Formula  Symmetry  Theory  Mass density [g cm⁻³]  avg. NN distance r<sub>NN</sub> [Å]  a [Å]  Lattice constant b [Å]  c-axis lattice parameter [Å]  Average distance from the Pb site to its 12 nearest neighbors [Å]
orthorhombic BaPbTi<sub>2</sub>O<sub>6</sub>  Imm2  DFT-PBEsol  7.060  2.026  5.638  7.855  5.696  2.828